Simulation summary

With PBEsol, we obtain for a (10-10) film of Mg3La3PdIn2 (about 13 Å thick (on the ordered crystal's own axes)) a lattice constant a of 4.699 Å, a lattice constant b of 7.612 Å, a mean distance to the nearest neighbour of 2.962 Å and a height between the outermost atoms of 11.58 Å. With HSE06, we obtain for V₃PtN(110) in No. 12 (10.6 Å film) a calculated band gap of 0.0 eV. With HSE06, we obtain for AuNi₃Sn₃(010) in No. 8 (10.0 Å film) a work function of 4.5 eV. Calculations on a neutral N vacancy (site 6 of 6) in Sc₂GaAl₃N₆ in No. 156 (48-atom cell, from the pure elements) with r2SCAN yield a formation energy of 4.4 eV.